First-principles data

Within r2SCAN+D3(BJ)-ATM, tantalum disulfide (TaS₂) [No. 160] (at 6 GPa) is found to have an average DOS within approximately ±0.2 eV of the Fermi level of 0.714 states/eV per atom and an average Fermi velocity of 2.930 10⁵ m/s.
Within r²SCAN, PbTi₂RuO₆ [No. 225] (at 8 GPa) is found to have an average DOS within approximately ±0.2 eV of the Fermi level of 0.306 states/eV per atom, a near-EF spin polarization of -100 % and a largest single-site spin moment (m_max) of 3.322 Bohr magnetons.
Within TM, TiCoGe [No. 189] is found to have an average DOS within approximately ±0.2 eV of the Fermi level of 0.704 states/eV per atom, a near-EF spin polarization of 16.86 % and a largest single-site spin moment (m_max) of 0.289 Bohr magnetons.
Within OFR2, Mg₃LuTe₄ [No. 65] is found to have an average DOS within approximately ±0.2 eV of the Fermi level of 0.362 states/eV per atom.
Ag₃Sb₂ [No. 72] was studied in LDA, where its average DOS within approximately ±0.2 eV of the Fermi level equals 0.419 states/eV per atom.
MgHgSe₂ [No. 12] was studied in LDA (VWN), where its average DOS within approximately ±0.2 eV of the Fermi level equals 0.320 states/eV per atom.
Within PBEsol, Ti2Rh2CoCuAl2 [P-4m2] is found to have an average DOS within approximately ±0.2 eV of the Fermi level of 0.641 states/eV per atom, a near-EF spin polarization of 25.43 %, a largest single-site spin moment (m_max) of 0.927 Bohr magnetons, a magnetocrystalline anisotropy energy (positive for an easy axis) of -0.004 meV per atom, a magneto-crystalline anisotropy energy (MAE) per volume (positive values favour an easy axis) of -0.049 MJ/m³ and a M_orb for the most magnetic atomic species of 0.036 Bohr magnetons.
Within r2SCAN-L, LaPd₄Ga [No. 65] is found to have an average DOS within approximately ±0.2 eV of the Fermi level of 0.328 states/eV per atom.
Within PBEsol, Pt₅ZnP [No. 123] is found to have an average DOS within approximately ±0.2 eV of the Fermi level of 0.451 states/eV per atom.
Within HSE06, Mg₄PdZn₂ [No. 166] is found to have an average DOS within approximately ±0.2 eV of the Fermi level of 0.269 states/eV per atom.
YbPt5 [Cm] was studied in MS-PBEl, where its average DOS within approximately ±0.2 eV of the Fermi level equals 0.838 states/eV per atom.
YHf2Al4 [I4/mmm] (-0.8% biaxial strain in the (001) plane) was studied in vdW-DF-C09, where its average DOS within approximately ±0.2 eV of the Fermi level equals 0.788 states/eV per atom.
Within LDA, In₃GaAs₄ [No. 139] (at 1 GPa) is found to have an average DOS within approximately ±0.2 eV of the Fermi level of 0.550 states/eV per atom.
Within HSE06, La₃AuN₃ [No. 123] (+0.75% strain applied along the [100] axis) is found to have an average DOS within approximately ±0.2 eV of the Fermi level of 0.223 states/eV per atom, a strain energy per atom of 0.498 meV per atom and an axial stress under uniaxial loading (tensile positive) of 1.208 GPa.
Within r2SCAN+SOC, Pd₂BiTe [No. 187] (+2.4% strain applied along the [11̄00] axis) is found to have an average DOS within approximately ±0.2 eV of the Fermi level of 0.529 states/eV per atom and an average Fermi velocity of 5.355 10⁵ m/s.
La₄Co₂ZnCd₂ [No. 6] ((001) in-plane biaxial strain of +3%, no out-of-plane cell relaxation) was studied in r²SCAN, where its average DOS within approximately ±0.2 eV of the Fermi level equals 0.764 states/eV per atom, its strain energy per atom equals 14.06 meV per atom and its mean in-plane stress σ∥ (positive = tensile) equals 2.937 GPa.
Within HSE06, HfV₂C₂ [No. 71] is found to have an average DOS within approximately ±0.2 eV of the Fermi level of 0.262 states/eV per atom, a G_VRH of 161.2 GPa, an E_Hill of 388.7 GPa, a Poisson's ratio νH in the Hill approximation of 0.205, a longitudinal acoustic velocity (polycrystalline average) of 7.141 km/s and a shear sound speed (polycrystalline) of 4.349 km/s.
Cu₅Ge [No. 155] was studied in r²SCAN, where its average DOS within approximately ±0.2 eV of the Fermi level equals 0.273 states/eV per atom.
Within WC, MgScAl₆ [No. 123] (+0.5% isotropic strain within the (001) plane) is found to have an average DOS within approximately ±0.2 eV of the Fermi level of 0.420 states/eV per atom.
TaCoNiGa [No. 216] (lattice fixed to that of TaCoNiAl) was studied in LDA, where its average DOS within approximately ±0.2 eV of the Fermi level equals 0.956 states/eV per atom, its average Fermi velocity equals 2.182 10⁵ m/s and its largest single-site spin moment (m_max) equals 0.000 Bohr magnetons.
Within LAK, A15 Mo3Ge [Pm-3n] is found to have an average DOS within approximately ±0.2 eV of the Fermi level of 0.481 states/eV per atom.
CrPt₅ [No. 123] was studied in PBEsol, where its average DOS within approximately ±0.2 eV of the Fermi level equals 1.245 states/eV per atom, its near-EF spin polarization equals 4.54 % and its largest single-site spin moment (m_max) equals 0.417 Bohr magnetons.
Within r²SCAN, ErZn₅ [No. 191] is found to have an average DOS within approximately ±0.2 eV of the Fermi level of 0.899 states/eV per atom, a near-EF spin polarization of -68.57 % and a largest single-site spin moment (m_max) of 2.740 Bohr magnetons.
NbSiSe [No. 129] was studied in HSE06+D3(BJ), where its average DOS within approximately ±0.2 eV of the Fermi level equals 0.290 states/eV per atom.